r2SCAN molecular dynamics run on AlSb (space group F-43m), recoiling Al atom, bonded to 4 Sb, 144-atom cell at 0 K, kicked along [-1 0.15 0.55], 46° from pointing at a bonded neighbour, on a line that passes 1.2 Å from the Sb atom 5.0 Å ahead, one trajectory after a recoil of 20.6 eV finished: ΔE_pot at 36.29 fs (relative to the pristine crystal) = 14.46 eV, ΔE_pot at 54.05 fs (relative to the pristine crystal) = 7.17 eV, ΔE_pot at 82.38 fs (relative to the pristine crystal) = 11.59 eV, ΔE_pot at 122.63 fs (relative to the pristine crystal) = 12.55 eV, ΔE_pot at 182.13 fs (relative to the pristine crystal) = 15.32 eV, ΔE_pot at 274.01 fs (relative to the pristine crystal) = 14.75 eV
r2SCAN molecular dynamics run on InGaZnO4, recoiling O atom, layered, Ga/Zn-ordered structure, axes b < a < c, bonded to 2 Ga and 2 Zn, 182-atom cell at 0 K, kicked along [0.08 1 0.03], 40° from pointing at a bonded neighbour, on a line that passes 0.6 Å from the O atom 3.2 Å ahead, one trajectory after a recoil of 17.2 eV (remark: may be off, as a trajectory didn't conserve energy well; may depend on the k-points and the cell's size) finished: ΔE_pot at 3.12 fs (relative to the pristine crystal) = 1.39 eV, ΔE_pot at 3.91 fs (relative to the pristine crystal) = 2.16 eV, ΔE_pot at 5.5 fs (relative to the pristine crystal) = 4.04 eV, ΔE_pot at 8.91 fs (relative to the pristine crystal) = 5.63 eV, ΔE_pot at 12.76 fs (relative to the pristine crystal) = 5.06 eV, ΔE_pot at 18.79 fs (relative to the pristine crystal) = 8.33 eV
r2SCAN molecular dynamics run on BN (space group F4̄3m, #216), N recoil, 29.7 eV PKA bonded to 4 B, 184-atom supercell, 0 K, recoil along [0.17 -1 0.01], 48° from the direction to a bonded neighbor, impact parameter 0.6 Å relative to the N atom 3.6 Å ahead, single trajectory finished: ΔE_pot at 2.78 fs (relative to the pristine crystal) = 5.14 eV, ΔE_pot at 3.92 fs (relative to the pristine crystal) = 8.61 eV, ΔE_pot at 5.13 fs (relative to the pristine crystal) = 11.76 eV, ΔE_pot at 7.86 fs (relative to the pristine crystal) = 16.52 eV, ΔE_pot at 12.18 fs (relative to the pristine crystal) = 20.72 eV, ΔE_pot at 18.11 fs (relative to the pristine crystal) = 23.20 eV
RPBE on r2SCAN geometries run on aluminum arsenide AlAs (space group F4̄3m, #216), Al recoil, E_PKA = 24.8 eV, single run, coordination 4 As, 144-atom box, 0 K, recoil angle ≈3° to [100] and 53° to a PKA-to-neighbor bond vector, impact parameter b = 1.8 Å for As 4.3 Å ahead (remark: not checked against measurements) finished: max. PE over trajectory frames (perfect lattice taken as zero) = 16.68 eV
r2SCAN meta-GGA run on SiC (space group P63mc), recoiling Si atom, 4H polytype, on one of the polytype's inequivalent sites, bonded to 4 C, 192-atom cell at 0 K, kicked about 3° off [0001], 3° from pointing at a bonded neighbour, on a line that passes 0.1 Å from the C atom 1.9 Å ahead, one trajectory after a recoil of 61.6 eV (remark: not checked against measurements) finished: max. PE over trajectory frames (perfect lattice taken as zero) = 46.61 eV
r2SCAN molecular dynamics run on tungsten selenide WSe₂, Se recoil, 2H stacking, CN = 3 (W), N = 150 atoms, T = 0 K, lattice from r2SCAN+rVV10, recoil tilted ~3° from [0001̄], 128° from the vector to a bonded atom, impact parameter b = 0.2 Å for the W 4.9 Å downrange, E_PKA = 46.9 eV, single run finished: ΔE_pot at 6.35 fs (relative to the pristine crystal) = 2.02 eV, ΔE_pot at 8.5 fs (relative to the pristine crystal) = 3.05 eV, ΔE_pot at 12.89 fs (relative to the pristine crystal) = 5.26 eV, ΔE_pot at 18.56 fs (relative to the pristine crystal) = 8.64 eV, ΔE_pot at 27.06 fs (relative to the pristine crystal) = 15.80 eV, ΔE_pot at 40.88 fs (relative to the pristine crystal) = 30.14 eV
r2SCAN molecular dynamics run on ordered In₀.₅Ga₀.₅As, In recoil, CuAu-ordered zinc blende, PKA bonded to 4 As, 144-atom supercell, 0 K, recoil ≈3° off [111], 2° from the nearest bond direction, impact parameter 0.1 Å to the As atom 2.6 Å ahead, single trajectory at E_PKA = 10.9 eV finished: ΔE_pot at 7.85 fs (relative to the pristine crystal) = 0.68 eV, ΔE_pot at 10.57 fs (relative to the pristine crystal) = 1.34 eV, ΔE_pot at 16.37 fs (relative to the pristine crystal) = 3.46 eV, ΔE_pot at 23.47 fs (relative to the pristine crystal) = 5.28 eV, ΔE_pot at 34.03 fs (relative to the pristine crystal) = 3.20 eV, ΔE_pot at 49.33 fs (relative to the pristine crystal) = 2.82 eV
HSE06 on r2SCAN geometries run on GaN (space group P63mc), recoiling Ga atom, wurtzite structure, bonded to 4 N, 192-atom cell at 0 K, kicked about 3° off [000-1], 69° from pointing at a bonded neighbour, on a line that passes 0.2 Å from the N atom 3.2 Å ahead, one trajectory after a recoil of 51.4 eV (remark: not checked against measurements) finished: max. PE over trajectory frames (perfect lattice taken as zero) = 42.30 eV
RPBE on r2SCAN geometries run on Si2N2O, recoiling Si atom, sinoite structure, axes c < b < a, bonded to 3 N and 1 O, 200-atom cell at 0 K, kicked about 3° off [001], 12° from pointing at a bonded neighbour, on a line that passes 0.2 Å from the Si atom 4.8 Å ahead, one trajectory after a recoil of 22.6 eV (remark: not checked against measurements) finished: max. PE over trajectory frames (perfect lattice taken as zero) = 15.10 eV
r2SCAN molecular dynamics run on tungsten sulfide WS₂, S recoil, 2H polytype, bonded to 3 W, 150-atom cell at 0 K, r2SCAN+rVV10 lattice, recoil about 3° off [0001] and 47° from a bonded neighbour, impact parameter 0.2 Å to the S atom 3.1 Å ahead, single trajectory at 35.7 eV recoil energy (remark: may be off, as a trajectory didn't conserve energy well) finished: ΔE_pot at 3.88 fs (relative to the pristine crystal) = 3.33 eV, ΔE_pot at 5.51 fs (relative to the pristine crystal) = 6.67 eV, ΔE_pot at 8.17 fs (relative to the pristine crystal) = 12.78 eV, ΔE_pot at 12.33 fs (relative to the pristine crystal) = 19.52 eV, ΔE_pot at 18.34 fs (relative to the pristine crystal) = 18.84 eV, ΔE_pot at 26.39 fs (relative to the pristine crystal) = 9.52 eV
PBEsol on r2SCAN geometries run on hafnium oxide HfO₂, Hf recoil, P2₁/c baddeleyite, a < b < c, β = 99°, CN = 7 (O), 192-atom box at 0 K, primary knock-on aimed ~3° off [001], 31° from any bond direction, straight-line track 1.1 Å from the O atom lying 1.8 Å ahead, E_PKA = 39.1 eV, single trajectory (remark: not checked against measurements) finished: max. PE over trajectory frames (perfect lattice taken as zero) = 26.39 eV
RPBE on r2SCAN geometries run on aluminum fluoride AlF₃, F recoil, α-AlF₃, recoil atom with 2 Al neighbours, 176 atoms, 0 K, launched along [0.76 0.24 -1 0.91] at 28° to the nearest bonded neighbour, passing 0.7 Å from the F atom 5.0 Å along the track, one 46.9 eV trajectory (remark: not checked against measurements) finished: max. PE over trajectory frames (perfect lattice taken as zero) = 29.74 eV
r2SCAN molecular dynamics run on indium phosphide InP (space group F4̄3m, #216), In recoil, E_PKA = 11.9 eV, single run, coordination 4 P, 144-atom box, 0 K, recoil angle ≈3° to [111] and 3° to a PKA-to-neighbor bond vector, impact parameter b = 0.1 Å for P 2.5 Å ahead finished: ΔE_pot at 834.96 fs (relative to the pristine crystal) = 8.79 eV